{"formula": "HfZrO4", "sg": "Pc", "case": "Y substituting for Zr, 1 in 4", "xc": "r2SCAN", "substitution energy [eV]": 2.69}